Calculated properties

F/Si(100)-(2×1) with F-Si-Si-F dimers, etch step (*Si)CF3 + HF(g) → *SiF + CHF3(g) (HF breaking the last C-Si back bond; once the site has reacted with 2 F2; C in place of the reacting Si atom), 1.18 nm² cell; HSE06-D3(BJ)//r²SCAN+rVV10 with a ωB97M-V cluster correction (remark: r2SCAN+rVV10 missed its lab check on barriers; may include the relief of strain in an etched pit); backward barrier from the surface-bound products: 3.57 eV
Si dangling bond (two Si and one O back bonds) near the interface of Al-doped HfO2/SiO2/Si(001), 0.5 Å into the Si from interface 1, the upper (001) face of Si against SiO2, total charge 0, reaction: Si• + H2 → Si-H + H; DFT-r2SCAN (remark: one path at one site in one model; the end is hardly a minimum; the same calculation in HSE06 missed its lab check); reverse barrier: 0.00 eV; reaction energy, ΔE: 0.89 eV
OH-functionalized (0001) surface of 4H-SiC (one Si–OH bond per top Si atom), etch step (*C)3Si(OH) + H2O(g) → (*C)2Si(OH)2 + *CH (H2O breaking the Si-C back bond), 0.98 nm² cell; HSE06-D3(BJ)//r²SCAN+rVV10 (remark: r2SCAN+rVV10 missed its lab check on barriers; a higher saddle may lie on the way; on the hexagonally stacked one of this polytype's two terraces; the saddle covers only a later part of the step; the saddle covers only part of the step); reverse barrier: 1.09 eV
Si dangling-bond defect with one Si-Ge and two Si-Si back bonds near the interface between nitrided SiO2 and (110)-oriented Si0.75Ge0.25 epitaxially strained to Si, 0.6 Å into the Si0.75Ge0.25 from interface 1, total charge 0, reaction: Si• + H2 → Si-H + H; DFT-HSE06 (remark: one path at one site in one model; the released atom ends up bonded, not free; an end point may not be fully relaxed; more than one step, with one saddle converged; the path dips below its end; this method missed its lab check); reverse barrier: 0.65 eV
near-interfacial V_O in an amorphous HfO2/InGaZn4O7 bilayer, both layers amorphous, 2.9 Å into the amorphous InGaZn4O7 from interface 2, total charge 0, reaction: the O vacancy + H2 → 2 H on its cations; DFT-HSE06 (remark: one path at one site in one model; not checked against measurements); reverse barrier: 1.53 eV
clean tetragonal SrTiO3(001) with SrO as the outermost layer, etch step *Sr + *OH + HF(g) → *Sr-F + H2O(g) (HF turning OH into H2O, with its F going to Sr; once the site has reacted with 1 HF), 1.21 nm² cell; HSE06-D3(BJ)//r²SCAN+rVV10 (remark: not checked against measurements; a higher saddle may lie on the way; a lower path may exist; the saddle covers only a later part of the step; the saddle covers only part of the step); backward barrier from the adsorbed product state: 0.30 eV
oxygen vacancy near the interface between a HfO2/SiO2 stack and Si0.75Ge0.25(001) strained to the silicon lattice, 1.2 Å into the amorphous SiO2 from interface 1, the upper (001) face of Si0.75Ge0.25 against SiO2, total charge +1, reaction: among the atoms of Si-H-Si, a step that breaks Si-H and forms O-H; DFT-r2SCAN (remark: one path at one site in one model; a more direct path may be much lower; the products have a lower arrangement; not checked against measurements); reverse barrier: 1.08 eV
α-cristobalite SiO2(101) with single silanols (one OH per surface Si) at 4.9 per nm², reaction O-SiMe3* + Hf(NEtMe)4 → O-Hf(NEtMe)3* + SiMe3(NEtMe) (inhibitor's displacement; following O-H* + SiMe3(NMe2) → O-SiMe3* + HNMe2; the grafted Si is bonded to one O of the surface), 1.63 nm² cell; ωB97M-V//r²SCAN+rVV10 (remark: not checked against measurements; a higher saddle may lie on the way; other bonds change too); backward barrier from the adsorbed products: 2.07 eV
O vacancy near the SiO2/Si(001) interface (model 2), 1.4 Å into the Si from interface 1, total charge 0, reaction: Si-Si + H2 → Si-H + H-Si; RPBE (remark: one path at one site in one model; may include a change elsewhere in the stack; not checked against measurements); reverse barrier: 1.68 eV
regular Si-O bond near the interface of SiO2 on the polar faces of 4H-SiC, 0.1 Å into the amorphous SiO2 from interface 1, the Si face, (0001), of 4H-SiC against SiO2, total charge 0, reaction: Si-O + H2 → Si-H + H-O; r²SCAN+rVV10 (remark: one path at one site in one model; not checked against measurements); reverse barrier: 0.78 eV
GaN(0001), with three Cl for every four top Ga atoms, etch step *GaCl + *N + HF(g) + H2O(g) → *GaCl-F + *N-H + H2O(g) (HF splitting its H-F bond over GaCl and N, with H2O as the proton's relay), at a site where one N atom starts bonded to Ga at 1.93, Ga at 1.94, Ga at 1.95, Ga at 1.98 Å, 1.05 nm² cell; ωB97M-V//r²SCAN+rVV10 (remark: not checked against measurements; a higher saddle may lie on the way; other bonds change too; the polar slab has an unscreened field; the product isn't quite the equation's; the saddle covers only a later part of the step; the saddle covers only part of the step); backward barrier from the adsorbed product state: 1.00 eV
threefold-coordinated Ga atom with one dangling bond and three N neighbours, near the interface between Al2O3 and Al0.25Ga0.75N(0001), 0.9 Å into the Al0.25Ga0.75N from interface 1, the Ga face, (0001), of Al0.25Ga0.75N against Al2O3, total charge 0, reaction: Ga• + HF → Ga-F + H; DFT-HSE06 (remark: one path at one site in one model; the released atom ends up bonded, not free; not checked against measurements); reverse barrier: 0.60 eV
H-precovered Si0.5Ge0.5(001)-(2×1), reaction site excepted, under −2.0% epitaxial strain to match Si, reaction Ge2H6(g) → GeH3* + GeH3* (dissociative adsorption) at the two atoms of one dimer (bare Ge and bare Ge), 2.36 nm² cell; rev-vdW-DF2//r²SCAN+rVV10 (remark: r2SCAN+rVV10 missed its lab check on barriers; one random arrangement of the alloy; other bonds change too; the product isn't quite the equation's); reverse barrier: 1.12 eV
near-interface N dangling bond back-bonded to two Si and one Ga for Si3N4 on polar Al0.25Ga0.75N faces, 1.5 Å into the amorphous Si3N4 from interface 1, the metal face, (0001), of Al0.25Ga0.75N against Si3N4, total charge 0, reaction: N• + H2 → N-H + H; r²SCAN+rVV10 (remark: one path at one site in one model; the released atom ends up bonded, not free; more than one step, with one saddle converged; not checked against measurements); reverse barrier: 2.32 eV
clean m-HfO2(001), etch step Cl2(g) → Cl (on 1 Hf and 1 O) + Cl (on 2 Hf) (Cl2 breaking its Cl-Cl bond), 1.06 nm² cell; ωB97M-V//r²SCAN+rVV10 (remark: not checked against measurements; a barrierless path may exist; a higher saddle may lie on the way; the saddle covers only a later part of the step; the saddle covers only part of the step; the saddle may be that of another motion; the surface is metastable, as it has a lower form); reverse barrier: 0.44 eV
Si(001)-(2×1), otherwise clean, 1 subsurface P atom under the site, reaction SiH2Cl* → SiH2* + Cl* (decomposition of an adsorbed fragment; the group's Cl moves to a surface Si atom that is three or more bonds from its site, and its Si atom bonds to a surface Si atom that is two bonds from its site) at the two atoms of one dimer (Si-SiH2Cl and Si-Cl), 2.36 nm² cell; rev-vdW-DF2//r²SCAN+rVV10 (remark: r2SCAN+rVV10 missed its lab check on barriers; a state with two lone dangling bonds may have a lower, spin-polarized form; its electronic state is in doubt); reverse barrier: 1.02 eV
dangling bond on a Ga atom back-bonded to two As and one O, near the interface between Al2O3 and In0.5Ga0.5As(001) terminated by cations, 0.5 Å into the In0.5Ga0.5As from interface 2, the lower cation-terminated (001) face of In0.5Ga0.5As against Al2O3, total charge 0, reaction: Ga-H + H2O → Ga-OH + H2; HISS (remark: one path at one site in one model; an end point may not be fully relaxed; more than one step, with one saddle converged; the path dips below its end; the products have a lower arrangement; not checked against measurements); reverse barrier: 0.46 eV
chlorinated α-Al2O3(0001), with 5.1 terminal Cl and 5.1 bridging OH per nm², etch step *AlCl + *OH + HF(g) + HF(g) → *AlCl-F + HF(g) + H2O(g) (HF turning OH into H2O, with a second HF as the proton's relay), 1.37 nm² cell; RPBE//r²SCAN+rVV10 (remark: not checked against measurements; the product is barely a minimum); backward barrier from the surface-bound products: 0.05 eV
regular silicon-oxygen bond near the interface of amorphous HfO2 on amorphous SiO2, 1.3 Å into the amorphous SiO2 from interface 1, total charge 0, reaction: Si-O + H2 → Si-H + H-O; r²SCAN+rVV10 (remark: one path at one site in one model; the products have a lower arrangement; not checked against measurements); reverse barrier: 0.93 eV; reaction energy, ΔE: 3.00 eV
β-Si3N4(0001) with 6.0 NH2 and 6.0 NH per nm², etch step (*N)2(*NH)SiBr + HF(g) → (*N)2SiBrF···*NH2 (HF adding across the Si-N back bond (to *NH)), 1.50 nm² cell; RPBE//r²SCAN+rVV10 (remark: r2SCAN+rVV10 missed its lab check on barriers; a higher saddle may lie on the way; other bonds change too; the product isn't quite the equation's); reverse barrier: 1.95 eV
an O vacancy near the interface of amorphous HfO2 on amorphous InGa3Zn2O8, 2.6 Å into the amorphous InGa3Zn2O8 from interface 2, total charge +1, reaction: H in the O vacancy → the vacancy + H on a nearby anion; DFT-r2SCAN (remark: one path at one site in one model; the products have a lower arrangement; not checked against measurements); reverse barrier: 0.34 eV; reaction energy, ΔE: 1.14 eV
regular Ge-O bond near the interface of GeO2 on Ge(001), 1.4 Å into the amorphous GeO2 from interface 1, total charge 0, reaction: Ge-O + HF → Ge-F + H-O; RPBE (remark: one path at one site in one model; may include a change elsewhere in the stack; the bonds that change differ from those named; more than one step, with one saddle converged; not checked against measurements); reverse barrier: 0.42 eV
near-interface N-Ga3 dangling bond for Al2O3 on GaN(0001), 1.0 Å into the GaN from interface 2, the N face, (000-1), of GaN against Al2O3, total charge 0, reaction: N• + H2 → N-H + H; LC-ωPBE (remark: one path at one site in one model; not checked against measurements); reverse barrier: 0.65 eV
hydroxylated bixbyite In2O3(111), with 3.4 bridging OH per nm², reaction O-H* + HfCl4 → O-HfCl3* + HCl (first ligand exchange), 1.78 nm² cell; rev-vdW-DF2//r²SCAN+rVV10 (remark: r2SCAN+rVV10 missed its lab check on barriers; other bonds change too; the saddle may be that of another motion); backward barrier from the adsorbed products: 0.08 eV; energetic span of the reaction path, desorption included (largest rise from any state to a later one): 1.44 eV
Ge3≡Ge• dangling bond near the Al2O3/Ge(001) interface, 0.7 Å into the Ge from interface 1, the upper (001) face of Ge against Al2O3, total charge +1, reaction: Ge-H → bare Ge + H in a nearby bond; HISS (remark: one path at one site in one model; the bonds that change differ from those named; an end point may not be fully relaxed; more than one step, with one saddle converged; not checked against measurements); reverse barrier: 0.13 eV
an N dangling bond (backed by two Si) near the interface of Si3N4 on Si(001), 3.1 Å into the amorphous Si3N4 from interface 1, total charge 0, reaction: N• + H2 → N-H + H; r²SCAN+rVV10 (remark: one path at one site in one model; the products have a lower arrangement; not checked against measurements); reverse barrier: 0.53 eV
fluorine-covered germanium (111) surface, reaction H2(g) + F* → H* + HF(g) (exchange with a surface group; the two bonds swap partners) at a surface Ge atom, 1.25 nm² cell; HSE06-D3(BJ)//r²SCAN+rVV10 (remark: not checked against measurements; a state may be no true minimum); backward barrier from the adsorbed products: 1.84 eV
near-interface N-Ga3 dangling bond for Al2SiO5 on GaN(0001), 1.1 Å into the GaN from interface 2, the N face, (000-1), of GaN against Al2SiO5, total charge 0, reaction: N• + H2 → N-H + H; DFT-r2SCAN (remark: one path at one site in one model; a doubtful saddle; no saddle lies above both ends; the released atom ends up bonded, not free; not checked against measurements); reverse barrier: 0.73 eV
near-interfacial V_O in an amorphous Y2O3/SiO2 bilayer, both layers amorphous, 0.7 Å into the amorphous Y2O3 from interface 1, total charge +1, reaction: H in the O vacancy → the vacancy + H on a nearby anion; DFT-r2SCAN (remark: one path at one site in one model; the products have a lower arrangement; not checked against measurements); reverse barrier: 0.82 eV; reaction energy, ΔE: 2.03 eV
Si3≡Si• dangling bond near the Si2N2O/Si(001) interface, 1.0 Å into the Si from interface 2, total charge +1, reaction: Si-H → bare Si + H in a nearby bond; DFT-HSE06 (remark: one path at one site in one model; the products have a lower arrangement; this method missed its lab check); reverse barrier: 0.44 eV
adsorbate-free amorphous InGaZnO4, etch step *GaF2 + HF(g) → *GaF2-F + H (on 1 O) (HF splitting its H-F bond; once the site has reacted with 2 HF), 1.16 nm² cell; HSE06-D3(BJ)//r²SCAN+rVV10 (remark: not checked against measurements; a lower path may exist; a surface atom is also pulled from its site; one patch of a glass that a learned potential made; other bonds change too; the product isn't quite the equation's); reverse barrier: 0.64 eV
near-interfacial V_O in an amorphous HfO2/InGaZnO4 bilayer, both layers amorphous, 2.4 Å into the amorphous InGaZnO4 from interface 1, total charge +1, reaction: H in the O vacancy → the vacancy + H on a nearby anion; HISS (remark: one path at one site in one model; the products have a lower arrangement; not checked against measurements); reverse barrier: 0.58 eV; reaction energy, ΔE: 0.89 eV